Computed values

## low cristobalite (SiO2), lead at the silicon position, substituted fraction x = 1/8
r2SCAN results
lattice parameter along the a axis: 5.058 Å
c: 7.103 Å
average distance from the impurity site to the 4 nearest atoms: 2.032 Å
change in average atomic volume: 5.611 %

## Ge2Sb2SeTe4 (Cm), (010) surface, 11.8 Å film
r²SCAN+rVV10 results
EA: 4.0 eV

## CuGa2Te4 (I-42m), (101) surface, 5.2 Å film
HISS results
remark: doubtful: it includes the strain energy of another functional's geometry
E_surf: 0.4 J m-2

## La4YAu5 (P4/mmm)
PBEsol results
remark: without LO-TO splitting
top zone-centre optical mode: 146 cm-1

## Gd2Pd6In (P-3m1)
r2SCAN results
K_0: 117 GPa

## Y2RhSn (100) (#11), 17.4 Å thin film
HISS results
workfunction: 3.9 eV

## chalcopyrite CdSiAs2 (#122), zirconium at the cadmium position, substituted fraction x = 1/8
r2SCAN results
lattice parameter along the a axis: 5.934 Å
c: 10.95 Å
average distance from the impurity site to the 4 nearest atoms: 2.652 Å
change in average atomic volume: 0.600 %

## Sc3GaAl4N8 (#8), neutral native scandium interstitial, 32 atoms/cell
MS1 results
computed widest DOS gap near the Fermi level E_F: 1.004 eV
computed E_gap (HOMO-LUMO): 0.000 eV

## CaAuAl (#62), neutral gold antisite on the calcium site, 24-site supercell, all Δμ = 0 relative to the elemental phases
r²SCAN+SOC results
remark: doubtful: it includes the strain energy of another functional's geometry
defect formation energy: 1.6 eV

## ordered AlAs0.5Sb0.5 (#166)
HSE06 results
computed E_g: 0.0 eV

## La3Cu4P4O2 (I4/mmm)
HSE06 results
remark: doubtful: it includes the strain energy of another functional's geometry
heat of formation: -1.5 eV/atom

## ErMn2Ge2 (100) (#139), 3.9 Å thin film
PET-OMat-S (machine-learned potential) results
E_surf: 1.6 J m-2

## Pd7SiAl8 (#227), long dopant–dopant distance
HSE06 results
remark: doubtful: it includes the strain energy of another functional's geometry
pair association energy (negative favors association): 0.609 eV

## Sc4InBiO (P21/m)
r2SCAN results
lattice parameter along the a axis: 6.080 Å
lattice parameter b: 6.083 Å
c: 8.380 Å

## KNi2Te2 (#69)
r2SCAN results
lattice parameter along the a axis: 5.764 Å
lattice parameter b: 5.765 Å
c: 14.40 Å
calculated density: 5.714 g/cm3
mean NN distance: 2.728 Å
average distance from Te to its 4 nearest neighbors: 2.514 Å

## Cs3ReO4 (#44), arsenic at the oxygen position (5-fold site), 25% As-doped
PBEsol results
lattice parameter along the a axis: 6.397 Å
lattice parameter b: 9.956 Å
c: 7.628 Å
avg. dopant–NN distance: 2.343 Å
change in average atomic volume: 22.26 %

## InGaAl2P4 (Pmm2), neutral Al interstitial, 64-atom cell
HSE06 results
computed widest DOS gap near the Fermi level E_F: 1.672 eV
computed E_gap (HOMO-LUMO): 0.000 eV

## Zr2FePt9 (#123)
PBEsol results
remark: not the ground state
lattice parameter along the a axis: 3.960 Å
c: 11.82 Å

## chalcopyrite ZnGeAs2 (I-42d), Ta substituting for Zn, 1 in 8
WC results
remark: doubtful: the moment doesn't fit the electron count, so bands are partly filled on this k-mesh
total spin magnetic moment of the cell: 1.534 μ_B
maximum site-projected spin moment: 0.838 μ_B

## Ag2S3 (#43)
r²SCAN+D4 results
volume: 23 A^3/atom

## HfZrTi3N5 (R3m), C substituting for N (site 3 of 5), 20% C
LDA results
electronic DOS in a window of about ±0.4 eV centered on the Fermi energy: 0.357 states/eV per atom

## WPtAu (110) (#129), 9.8 Å thin film
r2SCAN results
computed E_g: 0.0 eV

## Al4Zr2C5 (#12), lithium at the aluminum position (site 2 of 2), substituted fraction x = 1/12
r²SCAN+rVV10 results
electronic DOS in a window of about ±0.4 eV centered on the Fermi energy: 0.254 states/eV per atom

## Sn3F8 (P21/c), As substituting for Sn (6-fold site), 1 in 12
r2SCAN results
remark: doubtful: differences from other cells or methods may come from unequal k-meshes, smearings or other settings
maximum site-projected spin moment: 0.213 μ_B

## Mo4CoGaSe5S3 (#8)
PBEsol results
electronic DOS in a window of about ±0.4 eV centered on the Fermi energy: 0.497 states/eV per atom
spin polarisation near the Fermi level: -23.92 %
maximum site-projected spin moment: 0.712 μ_B
ΔH_mix relative to Mo4CoGaS8 (F-43m) and Mo4CoGaSe8 (F-43m): 40.25 meV/atom

## CdS (11-20) (#160), 6.2 Å thin film
HSE06 results
E_surf: 0.4 J m-2

## Hf3Zr2ScCoBi2 (#40)
MACE-MPA-0 (machine-learned potential) results
transverse sound velocity v_t of the polycrystalline aggregate: 2.131 km s⁻¹
θ_D from elastic constants: 253.6 K

## ScNi2Pt3 (#65)
MACE-MPA-0 (machine-learned potential) results
Hill-averaged shear modulus G_H: 60.03 GPa
VRH-averaged elastic modulus E: 161.6 GPa
ω_max(Γ) of the simulation cell: 272.8 cm-1
Poisson's ratio from the Hill-averaged bulk and shear moduli: 0.346
polycrystalline P-wave velocity: 4.416 km s⁻¹
transverse sound velocity v_t of the polycrystalline aggregate: 2.144 km s⁻¹

## Fe (10-10) (#191), 4.5 Å thin film
SCAN+rVV10 results
net magnetization: 2.9 μB per atom

## Ti6V2FePt3N3 (#12)
PBEsol results
remark: doubtful: it relaxed to a cell whose proportions differ from the given one's by over 8%
electronic DOS in a window of about ±0.4 eV centered on the Fermi energy: 0.858 states/eV per atom
spin polarisation near the Fermi level: 5.40 %
maximum site-projected spin moment: 0.558 μ_B
ΔH_mix relative to Ti2VPtN (P4/mmm) and Ti2FePtN (P4/mmm): 0.941 meV/atom

## Pb3S2Se (#15)
r2SCAN results
lattice parameter along the a axis: 7.412 Å
lattice parameter b: 12.82 Å
c: 7.427 Å

## Pt3Cu2Al3 (P4mm), neutral Cu vacancy (next to 4 Al and 8 Pt), 32-atom cell, from the pure elements
r²SCAN+rVV10 results
remark: doubtful: it includes the strain energy of another functional's geometry
defect formation energy: 0.8 eV